DFT results

compound; space group; case; method; anomalous contribution to the Hall conductivity [S/cm]; anomalous Nernst conductivity (ANC) [A/(m K)]
iron cobalt aluminum silicide FeCo3AlSi; P3m1, #156; axis: c; PBE, intrinsic part, bands filled at 300 K; 105; 0.10